First-principles data

| Crystal | Symmetry | Method | Result |
|---|---|---|---|
| Zr₂Au₃Al₂ | C2/m, No. 12 | r2SCAN | ε1 at 633 nm 1.6; imaginary part of the dielectric function at 633 nm 24 |
| RbMoO2(AsO4) | Fddd | r2SCAN | bandgap pressure coefficient αP 45.2 meV/GPa; theoretical dE_g/d ln V -1.69 eV; theoretical rate of change of the minimum vertical gap with the natural logarithm of volume -1.69 eV; incompressibility K 37.5 GPa |